| formula | space group | method | result |
|---|---|---|---|
| CsKAuF₆ | Cm, no. 8 | r²SCAN | gold electric field gradient (Vzz) -25.2 ×10²¹ V/m²; EFG asymmetry (Au) 0.08; abs(CQ) for Au 333 MHz; position of the highest-frequency peak in the gold NQR spectrum 167 MHz |
| PdAuZn4 | C2/m | r²SCAN | gold electric field gradient (Vzz) 4.38 ×10²¹ V/m²; EFG asymmetry (Au) 0.84 |
| Sr₂AuSn | P4/mmm, no. 123 | r²SCAN | gold electric field gradient (Vzz) 2.68 ×10²¹ V/m²; EFG asymmetry (Au) 0.00 |
| CoRh6Pt2 | C2/m | r²SCAN | cobalt electric field gradient (Vzz) 2.77 ×10²¹ V/m²; abs(CQ) for Co 28.2 MHz; position of the highest-frequency peak in the cobalt NQR spectrum 5.92 MHz; platinum electric field gradient (Vzz) -3.06 ×10²¹ V/m²; EFG asymmetry (Pt) 0.51 |
| Y₄Zn₂S | C2/m, no. 12 | r²SCAN | zinc electric field gradient (Vzz) -4.33 ×10²¹ V/m²; EFG asymmetry (Zn) 0.86; abs(CQ) for Zn 12.8 MHz; position of the highest-frequency peak in the zinc NQR spectrum 3.45 MHz; sulfur electric field gradient (Vzz) -0.88 ×10²¹ V/m²; EFG asymmetry (S) 0.74 |
| SrNiN | P4/mmm, no. 123 | r²SCAN | strontium electric field gradient (Vzz) 15.6 ×10²¹ V/m²; EFG asymmetry (Sr) 0.00; abs(CQ) for Sr 115 MHz; position of the highest-frequency peak in the strontium NQR spectrum 19.2 MHz; nickel electric field gradient (Vzz) -2.52 ×10²¹ V/m²; EFG asymmetry (Ni) 0.00 |
| Mg₃Pt₂Cu | Cmmm, no. 65 | r²SCAN | platinum electric field gradient (Vzz) 4.61 ×10²¹ V/m²; EFG asymmetry (Pt) 0.32 |
| Rb2AuInBr6 | P1 | r²SCAN+rVV10 | gold electric field gradient (Vzz) -36.4 ×10²¹ V/m²; EFG asymmetry (Au) 0.23; abs(CQ) for Au 481 MHz; position of the highest-frequency peak in the gold NQR spectrum 243 MHz |
| Li2AgNpSe4 | P2/m | r²SCAN | silver electric field gradient (Vzz) 1.64 ×10²¹ V/m²; EFG asymmetry (Ag) 0.40 |
| Ca₂ScPt₂ | C2/c, no. 15 | r²SCAN | platinum electric field gradient (Vzz) 19.7 ×10²¹ V/m²; EFG asymmetry (Pt) 0.60 |
| Y2Pt5Cu2Au | P4/mbm | r²SCAN | gold electric field gradient (Vzz) -12.3 ×10²¹ V/m²; EFG asymmetry (Au) 0.00; abs(CQ) for Au 163 MHz; position of the highest-frequency peak in the gold NQR spectrum 81.6 MHz |
| Ca5Pt2Ag2 | Cmce | r²SCAN | platinum electric field gradient (Vzz) -16.9 ×10²¹ V/m²; EFG asymmetry (Pt) 0.00; EFG asymmetry (Ag) 0.65 |